DFT results

Calculations on a Cu atom occupying a Ca lattice site (site 3 of 3) in calcium metasilicate-walstromite (1 of 6 replaced) with BLYP (remark: doubtful: it includes the strain energy of another functional's geometry) yield a substitutional energy of 7.02 eV.